CdF3Rb (Pm-3m, #221)
functional: LDA
E_form: -2.59 eV/atom

β-Ge2Mo (I4/mmm, #139)
functional: MS2
E_form: -0.26 eV/atom

TiW3 (P2/m, #10)
functional: PBEsol
remark: doubtful: it includes the strain energy of another functional's geometry
E_form: -0.05 eV/atom

Ag3O3V (I-43m, #217)
functional: PBE+U
E_form: -0.92 eV/atom

Li3VTe4 (Pm-3m)
functional: PBE
remark: doubtful: it includes the strain energy of another functional's geometry
E_form: 0.02 eV/atom

GaInSe2 (R3m, #160)
functional: rev-vdW-DF2
E_form: -0.50 eV/atom

NiZn3Fe8O16 (Pmm2)
functional: PBE+U
E_form: -1.70 eV/atom

ReS2Se2Ta (P3m1, #156)
functional: r2SCAN+rVV10
remark: doubtful: it includes the strain energy of another functional's geometry
E_form: -0.69 eV/atom